{"compound": "MoW2RuCN", "space_group": "Imm2", "method": "optB88-vdW", "remark": "doubtful: it includes the strain energy of another functional's geometry", "enthalpy of mixing ΔH_mix from the Imm2 end members Mo3RuCN and W3RuCN [meV per atom]": 3.481}